PBEsol run on Fe3NiSi4 (R3) finished: V/N = 10.8 A^3/atom
HSE06 run on ordered MgSb0.5As1.5 (Cmc2_1), P = 1 GPa finished: V/N = 27.0 A^3/atom
r2SCAN run on PbMgS2 (P3m1) finished: V/N = 28.2 A^3/atom
LDA run on NaAgF3 (Pm-3m) (remark: doubtful: it includes the strain energy of another functional's geometry) finished: E_form = -1.82 eV atom⁻¹
r2SCAN+rVV10 run on Ga7N2P2As3 (Cm) finished: reciprocal of the direction-averaged inverse hole effective mass = 0.166 m_0
PBEsol run on ordered Sc4.5Al1.5N (P-3m1) finished: E_form = -0.89 eV atom⁻¹
rev-vdW-DF2 run on SnBi4S7 (Cm) finished: electron effective mass = 0.24 m_0
vdW-DF-cx run on CaAu3Ni2 (P6/mmm), at the lattice parameters of BaAu3Ni2 finished: calculated bandgap energy = 0.00 eV